Compound  Case  Functional  net spin magnetisation per cell [μ_B]  Maximum local spin moment [μ_B]
α-TeO2  hydrogen incorporated on the oxygen sublattice (H_O), 1/16 substitution  r2SCAN+D3(BJ)  1  0.128